| Formula | Space group | Theory | Remark | Heat of formation [eV atom⁻¹] |
|---|---|---|---|---|
| cubic Mg4ZnCd3Hg4 | P-43m | r²SCAN+SOC | - | -0.04 |
| trigonal Ru2Al3 | P-3m1 | MACE-MPA-0 (machine-learned potential) | - | -0.44 |
| rhombohedral Ca3Sc4O9 | R-3 | r²SCAN+rVV10 | - | -3.59 |
| tetragonal Ti3Cu2 | I4/mmm | LAK | doubtful: it includes the strain energy of another functional's geometry | -0.03 |